Computed values

| Crystal | Symmetry | Case | Method | Result |
|---|---|---|---|---|
| orthorhombic GaTaO4 | Cmmm, orthorhombic | under uniaxial strain of +2% in the [100] direction | r2SCAN | minimum optical phonon frequency ω_min at the Γ point (imaginary modes negative) 106.6 cm⁻¹; mean phonon thermal conductivity κph at a temperature of 300 K 17.33 W/(m·K); average lattice thermal conductivity of the isotopically pure crystal at 300 K 17.37 W/(m·K) |
| monoclinic TiRu2CN2 | Cm, monoclinic | - | PBEsol | minimum optical phonon frequency ω_min at the Γ point (imaginary modes negative) 84.47 cm⁻¹ |
| hexagonal V2CPb | P63/mmc, hexagonal | - | PET-OMat-S (machine-learned potential) | minimum optical phonon frequency ω_min at the Γ point (imaginary modes negative) 48.14 cm⁻¹ |
| β-Si3N4 | - | - | LDA | minimum optical phonon frequency ω_min at the Γ point (imaginary modes negative) 179.8 cm⁻¹ |
| tetragonal NaZn2AlTe4 | I-42m, tetragonal | - | r2SCAN | minimum optical phonon frequency ω_min at the Γ point (imaginary modes negative) 43.09 cm⁻¹; average high-frequency dielectric constant 6.573; static refractive index n(0) averaged over directions 2.564 |
| Cu2BeSiS3Se | Cm | - | r2SCAN | minimum optical phonon frequency ω_min at the Γ point (imaginary modes negative) 101.7 cm⁻¹; average high-frequency dielectric constant 6.882; static refractive index n(0) averaged over directions 2.623 |
| cubic Zr2MoPd | Fm-3m, cubic | - | PET-OMat-S (machine-learned potential) | minimum optical phonon frequency ω_min at the Γ point (imaginary modes negative) 148.5 cm⁻¹ |
| trigonal Pd3MgCu2 | P-3m1, trigonal | - | MACE-MPA-0 (machine-learned potential) | minimum optical phonon frequency ω_min at the Γ point (imaginary modes negative) 53.33 cm⁻¹ |
| hexagonal Zn3InAl | P63mc, hexagonal | - | PET-OMat-S (machine-learned potential) | minimum optical phonon frequency ω_min at the Γ point (imaginary modes negative) 15.88 cm⁻¹ |
| MgTl2S4 | R-3m | on the lattice of MgTl2Se4 | r2SCAN+D3(BJ) | minimum optical phonon frequency ω_min at the Γ point (imaginary modes negative) 19.02 cm⁻¹ |
| triclinic ordered Cs0.75Rb0.25AsH | P1, triclinic | 3 GPa | MACE-MPA-0+D3(BJ) (machine-learned potential) | minimum optical phonon frequency ω_min at the Γ point (imaginary modes negative) 42.75 cm⁻¹ |
| trigonal LiScSe2 | P-3m1, trigonal | - | PET-OMAD-S (machine-learned potential) | minimum optical phonon frequency ω_min at the Γ point (imaginary modes negative) 127.3 cm⁻¹ |
| trigonal B2NP | P3m1, trigonal | - | r2SCAN | minimum optical phonon frequency ω_min at the Γ point (imaginary modes negative) 286.6 cm⁻¹; mean phonon thermal conductivity κph at a temperature of 300 K 37.54 W/(m·K); lattice contribution to the thermal conductivity normal to the c axis at 300 K 32.60 W/(m·K); lattice thermal conductivity parallel to c (300 K) 47.41 W/(m·K); average lattice thermal conductivity of the isotopically pure crystal at 300 K 38.83 W/(m·K) |
| tetragonal TaMoIr2 | I-4m2, tetragonal | same cell size and shape as TaFeIr2 | MACE-MPA-0 (machine-learned potential) | minimum optical phonon frequency ω_min at the Γ point (imaginary modes negative) 105.9 cm⁻¹ |
| orthorhombic CaLaAuCu | Amm2, orthorhombic | - | HSE06 | minimum optical phonon frequency ω_min at the Γ point (imaginary modes negative) 76.00 cm⁻¹ |
| monoclinic Cu2HgTiSSe3 | Cm, monoclinic | - | PET-MAD-S 1.6 (machine-learned potential) | minimum optical phonon frequency ω_min at the Γ point (imaginary modes negative) 36.88 cm⁻¹ |